When Li_Ag (site 7 of 8) in trigonal intermetallic AuAg8In3 [P3m1] (1 in 32) is calculated with DFT-PBEsol, the substitutional energy is -0.59 eV.
We ran DFT (LDA) on tetragonal NpCu2Ge2 (neptunium copper germanide) [I4/mmm] and found that its magnetization M is 0.77 μB/atom.
We ran hybrid DFT (HSE06) on the (010) surface of Mn6Ga5Al [Cmmm] (17.1 Å film) and found that its magnetization M is 1.84 μB/atom.
We ran r2SCAN+rVV10 on monoclinic La3MnRu5Sb6 (lanthanum manganese ruthenium antimonide) [P2] (far pair) and found that its DOS within ~0.4 eV of EF is 0.637 states/eV per atom, its spin polarisation near the Fermi level is -8.18 %, its total magnetic moment per cell is 6.999 μB and its highest spin moment of any atom is 3.937 μB.
When Pb3O4 (P42/mbc) is measured, the formation enthalpy is -718.4 kJ/mol (minium, tetragonal, 298 K). We ran DFT-PBEsol on tetragonal Pb3O4 and found that its heat of formation is -1.08 eV/atom.
When orthorhombic intermetallic LuAu3 (100) [Pmmn] (9.8 Å film) is calculated with hybrid DFT (HSE06) (remark: doubtful), the DOS within ~0.2 eV of EF is 0.317 states/eV per atom.
When V_S^0 (site 6 of 7) in monoclinic ordered Mg0.5Zn0.5S0.875Se0.125 [Pm] (32-atom cell, from the pure elements) is calculated with DFT-PBEsol, the defect formation energy is 3.86 eV.
We ran rVV10 on monoclinic Bi2Sb4SeTe8 [C2/m] and found that its heat of formation is -0.17 eV/atom.
We ran DFT-PBEsol on a neutral Cd interstitial in CsScCdCl6 [P312] (27-atom cell, from the pure elements) and found that its defect formation energy is 1.29 eV.
When tetragonal ThCuAsO (100) [P4/nmm] (5.9 Å film) is calculated with DFT (r2SCAN), the work function φ is 3.20 eV.
We ran hybrid DFT (HSE06) on triclinic ordered BaSb0.5As1.5P [P1] and found that its average nearest-neighbor distance around Sb (CN = 2) is 2.570 Å.
When the (100) surface of K2CuVS4 [Fddd] (4.0 Å film) is calculated with HSEsol (remark: doubtful: it includes the strain energy of another functional's geometry), the E_surf is 0.81 J m-2.